{"formula": "La-substituted wurtzite AlN (8.33% cation-site substitution)", "case": "(0001)-oriented film at +3% biaxial strain, single Al44La4N48 special quasirandom structure, monodomain", "xc": "r²SCAN+rVV10", "remark": "not checked against measurements", "piezoelectric stress coefficient e33 [C/m²]": 2.17, "piezoelectric stress coefficient e31 [C/m²]": -0.43, "piezoelectric stress coefficient e15 [C/m²]": -0.23, "e31,f [C/m²]": -1.27}
{"formula": "Zn/Zr co-substituted wurtzite AlN with cation-site fractions of 16.7% Zn and 16.7% Zr", "case": "(0001)-oriented film at 0% biaxial strain, single Al32Zn8Zr8N48 special quasirandom structure, monodomain", "xc": "r²SCAN", "remark": "not checked against measurements", "piezoelectric stress coefficient e33 [C/m²]": 2.01, "piezoelectric stress coefficient e31 [C/m²]": -0.65, "piezoelectric stress coefficient e15 [C/m²]": -0.30, "e31,f [C/m²]": -1.56}
{"formula": "polar orthorhombic HfO2 whose cation sites are 12.5% La and 6.25% Ti, with 3.12% of the O sites vacant to compensate", "case": "at zero stress, single quasirandom Hf26La4Ti2O62 supercell without domain walls, tensor axes: 1 long axis, 3 along P (P = 0 in fluorite)", "xc": "r²SCAN", "remark": "not checked against measurements; the polar phase is strongly distorted; functionals disagree widely", "piezoelectric stress coefficient e33 [C/m²]": -0.99}
{"formula": "wurtzite GaN with Ca on 16.7% of the cation sites and Sn on 16.7% of the cation sites", "case": "stress-free, one quasi-random Ga32Ca8Sn8N48 cell, single domain", "xc": "DFT-LDA", "remark": "not checked against measurements; the gap is narrow, which makes responses unsure", "piezoelectric stress coefficient e33 [C/m²]": 1.17, "piezoelectric stress coefficient e31 [C/m²]": -0.54, "piezoelectric stress coefficient e15 [C/m²]": -0.37, "e31,f [C/m²]": -1.00}
{"formula": "Sc-substituted wurtzite GaN (50% cation-site substitution)", "case": "(0001)-oriented film at 0% biaxial strain, single Ga24Sc24N48 special quasirandom structure, monodomain", "xc": "GGA-PBEsol", "remark": "not checked against measurements", "piezoelectric stress coefficient e33 [C/m²]": 2.76, "piezoelectric stress coefficient e31 [C/m²]": -0.61, "piezoelectric stress coefficient e15 [C/m²]": -0.19, "e31,f [C/m²]": -3.10}
{"formula": "polar orthorhombic (Pca21) Hf0.5Zr0.5O2 with Ge on 6.25% of the cation sites", "case": "biaxially strained (+2%) (111) film, one Hf15Zr15Ge2O64 special quasi-random supercell, monodomain state, direction 1 the long axis and direction 3 the polar axis, with P measured from fluorite", "xc": "GGA-PBEsol", "remark": "not checked against measurements; functionals disagree widely", "piezoelectric stress coefficient e33 [C/m²]": -2.19}
{"formula": "Ga-substituted wurtzite Al0.75Sc0.25N (50% cation-site substitution)", "case": "cell and ions relaxed to zero stress, one Ga24Sc12Al12N48 SQS cell, single ferroelectric domain", "xc": "HSE", "remark": "not checked against measurements", "piezoelectric stress coefficient e33 [C/m²]": 1.65, "piezoelectric stress coefficient e31 [C/m²]": -0.56, "piezoelectric stress coefficient e15 [C/m²]": -0.27, "e31,f [C/m²]": -1.30}
{"formula": "polar orthorhombic (Pca21) HfO2 with Ce on 6.25% of the cation sites", "case": "(001) film at +1% biaxial strain, one quasi-random Hf30Ce2O64 cell, single domain, axis 1 the long one and 3 along the polarization as counted from fluorite", "xc": "r²SCAN", "remark": "not checked against measurements", "piezoelectric stress coefficient e33 [C/m²]": -1.69, "piezoelectric stress coefficient e31 [C/m²]": -2.49, "piezoelectric stress coefficient e32 [C/m²]": -1.63, "piezoelectric stress coefficient e15 [C/m²]": -0.43, "piezoelectric stress coefficient e24 [C/m²]": 0.53}
{"formula": "V- and N-doped o-ZrO2 (Pca2₁), V on 12.5% of cation sites and N on 6.25% of anion sites", "case": "at zero stress, single quasirandom Zr28V4O60N4 supercell without domain walls, tensor axes: 1 long axis, 3 along P (P = 0 in fluorite)", "xc": "HSE", "remark": "not checked against measurements; the polar phase is strongly distorted; a more distorted form of the stress-free polar phase is lower", "piezoelectric stress coefficient e33 [C/m²]": -1.57, "piezoelectric stress coefficient e31 [C/m²]": -2.26, "piezoelectric stress coefficient e32 [C/m²]": -1.17, "piezoelectric stress coefficient e15 [C/m²]": -0.38, "piezoelectric stress coefficient e24 [C/m²]": 0.72}
{"formula": "polar orthorhombic (Pca21) ZrO2 with Sr on 6.25% of the cation sites and compensating vacancies on 3.12% of the O sites", "case": "(111) film at -2% biaxial strain, one quasi-random Zr30Sr2O62 cell, single domain, axis 1 the long one and 3 along the polarization as counted from fluorite", "xc": "r²SCAN+rVV10", "remark": "not checked against measurements; functionals disagree widely", "piezoelectric stress coefficient e33 [C/m²]": -1.86}
{"formula": "Y-substituted wurtzite Al0.67Sc0.33N (8.33% cation-site substitution)", "case": "cell and ions relaxed to zero stress, one Al28Sc16Y4N48 SQS cell, single ferroelectric domain", "xc": "HSE", "remark": "not checked against measurements", "piezoelectric stress coefficient e33 [C/m²]": 2.62, "piezoelectric stress coefficient e31 [C/m²]": -0.73, "piezoelectric stress coefficient e15 [C/m²]": -0.26, "e31,f [C/m²]": -2.52}
{"formula": "Mg/Hf co-substituted wurtzite GaN with cation-site fractions of 16.7% Mg and 16.7% Hf", "case": "cell and ions relaxed to zero stress, one Ga32Mg8Hf8N48 SQS cell, single ferroelectric domain", "xc": "DFT-LDA", "remark": "not checked against measurements", "piezoelectric stress coefficient e33 [C/m²]": 1.72, "piezoelectric stress coefficient e31 [C/m²]": -0.54, "piezoelectric stress coefficient e15 [C/m²]": -0.30, "e31,f [C/m²]": -1.34}
{"formula": "polar orthorhombic (Pca21) ZrO2 with Ca on 3.12% of the cation sites and compensating vacancies on 1.56% of the O sites", "case": "(001) film at -1% biaxial strain, one quasi-random Zr31CaO63 cell, single domain, axis 1 the long one and 3 along the polarization as counted from fluorite", "xc": "GGA-PBEsol", "remark": "not checked against measurements", "piezoelectric stress coefficient e33 [C/m²]": -1.08, "piezoelectric stress coefficient e31 [C/m²]": -0.79, "piezoelectric stress coefficient e32 [C/m²]": -1.75, "piezoelectric stress coefficient e15 [C/m²]": -0.10, "piezoelectric stress coefficient e24 [C/m²]": 0.79}
{"formula": "Be/Zr co-substituted wurtzite GaN with cation-site fractions of 16.7% Be and 16.7% Zr", "case": "cell and ions relaxed to zero stress, one Ga32Be8Zr8N48 SQS cell, single ferroelectric domain", "xc": "HSE", "remark": "not checked against measurements", "piezoelectric stress coefficient e33 [C/m²]": 1.98, "piezoelectric stress coefficient e31 [C/m²]": -0.45, "piezoelectric stress coefficient e15 [C/m²]": -0.15, "e31,f [C/m²]": -1.29}
{"formula": "Mg/Hf co-substituted wurtzite AlN with cation-site fractions of 12.5% Mg and 12.5% Hf", "case": "cell and ions relaxed to zero stress, one Al36Mg6Hf6N48 SQS cell, single ferroelectric domain", "xc": "GGA-PBEsol", "remark": "not checked against measurements", "piezoelectric stress coefficient e33 [C/m²]": 2.54, "piezoelectric stress coefficient e31 [C/m²]": -0.77, "piezoelectric stress coefficient e15 [C/m²]": -0.29, "e31,f [C/m²]": -2.14}
{"formula": "wurtzite Al0.67Sc0.33N alloyed with Ti at 2.08% of the metal sites and C at 2.08% of the non-metal sites", "case": "cell and ions relaxed to zero stress, one Al31Sc16TiCN47 SQS cell, single ferroelectric domain", "xc": "HSE", "remark": "not checked against measurements", "piezoelectric stress coefficient e33 [C/m²]": 2.63, "piezoelectric stress coefficient e31 [C/m²]": -0.74, "piezoelectric stress coefficient e15 [C/m²]": -0.22, "e31,f [C/m²]": -2.50}
{"formula": "indium-doped wurtzite AlN (16.7% of cation sites) with dopants only in alternate basal planes", "case": "Al40In8N48 periodic cell, no epitaxial constraint, relaxed lattice, free of domain walls", "xc": "DFT-LDA", "remark": "not checked against measurements", "piezoelectric stress coefficient e33 [C/m²]": 1.41, "piezoelectric stress coefficient e31 [C/m²]": -0.63, "piezoelectric stress coefficient e15 [C/m²]": -0.40, "e31,f [C/m²]": -1.05}
{"formula": "Mg/Si co-substituted wurtzite GaN with cation-site fractions of 8.33% Mg and 8.33% Si", "case": "(0001)-oriented film at 0% biaxial strain, single Ga40Mg4Si4N48 special quasirandom structure, monodomain", "xc": "r²SCAN", "remark": "not checked against measurements", "piezoelectric stress coefficient e33 [C/m²]": 0.74, "piezoelectric stress coefficient e31 [C/m²]": -0.41, "piezoelectric stress coefficient e15 [C/m²]": -0.28, "e31,f [C/m²]": -0.60}
{"formula": "polar orthorhombic (Pca21) Hf0.5Zr0.5O2", "case": "(111) film at +1% biaxial strain, one quasi-random Hf16Zr16O64 cell, single domain, axis 1 the long one and 3 along the polarization as counted from fluorite", "xc": "r²SCAN+rVV10", "remark": "not checked against measurements", "piezoelectric stress coefficient e33 [C/m²]": -1.44, "piezoelectric stress coefficient e31 [C/m²]": -1.94, "piezoelectric stress coefficient e32 [C/m²]": -1.70, "piezoelectric stress coefficient e15 [C/m²]": -0.31, "piezoelectric stress coefficient e24 [C/m²]": 0.68}
{"formula": "polar Pca2₁ ZrO2 containing Dy on 12.5% of cation sites together with compensating O-site vacancies on 3.12% of O sites", "case": "at zero stress, single quasirandom Zr28Dy4O62 supercell without domain walls, tensor axes: 1 long axis, 3 along P (P = 0 in fluorite)", "xc": "GGA-PBEsol", "remark": "not checked against measurements; a more distorted form of the stress-free polar phase is lower", "piezoelectric stress coefficient e33 [C/m²]": -1.02, "piezoelectric stress coefficient e31 [C/m²]": -0.30, "piezoelectric stress coefficient e32 [C/m²]": -1.14, "piezoelectric stress coefficient e15 [C/m²]": 0.02, "piezoelectric stress coefficient e24 [C/m²]": 0.82}
{"formula": "Lu-substituted wurtzite AlN (33.3% cation-site substitution)", "case": "(0001)-oriented film at +2% biaxial strain, single Al32Lu16N48 special quasirandom structure, monodomain", "xc": "DFT-LDA", "remark": "not checked against measurements", "piezoelectric stress coefficient e33 [C/m²]": 2.96, "piezoelectric stress coefficient e31 [C/m²]": -0.77, "piezoelectric stress coefficient e15 [C/m²]": -0.19, "e31,f [C/m²]": -2.83}
{"formula": "polar orthorhombic (Pca21) ZrO2 with Gd on 6.25% of the cation sites, Ce on 3.12% of the cation sites and compensating vacancies on 1.56% of the O sites", "case": "stress-free, one quasi-random Zr29Gd2CeO63 cell, single domain, axis 1 the long one and 3 along the polarization as counted from fluorite", "xc": "DFT-LDA", "remark": "not checked against measurements", "piezoelectric stress coefficient e33 [C/m²]": -1.56, "piezoelectric stress coefficient e31 [C/m²]": -0.47, "piezoelectric stress coefficient e32 [C/m²]": -1.60, "piezoelectric stress coefficient e15 [C/m²]": 0.00, "piezoelectric stress coefficient e24 [C/m²]": 0.83}
{"formula": "Sn-doped, O-deficient polar orthorhombic Pca2_1 ZrO2 with Sn on 3.12% of cation sites and uncompensated vacancies on 3.12% of O sites", "case": "at zero stress, single quasirandom Zr31SnO62 supercell without domain walls, tensor axes: 1 long axis, 3 along P (P = 0 in fluorite)", "xc": "HSE", "remark": "not checked against measurements", "piezoelectric stress coefficient e33 [C/m²]": -1.55, "piezoelectric stress coefficient e31 [C/m²]": -2.17, "piezoelectric stress coefficient e32 [C/m²]": -2.08, "piezoelectric stress coefficient e15 [C/m²]": -0.44, "piezoelectric stress coefficient e24 [C/m²]": 0.64}
{"formula": "Sc-substituted wurtzite AlN (33.3% cation-site substitution)", "case": "(0001)-oriented film at +2% biaxial strain, single Al32Sc16N48 special quasirandom structure, monodomain", "xc": "r²SCAN", "remark": "not checked against measurements", "piezoelectric stress coefficient e33 [C/m²]": 3.17, "piezoelectric stress coefficient e31 [C/m²]": -0.68, "piezoelectric stress coefficient e15 [C/m²]": -0.10, "e31,f [C/m²]": -3.12}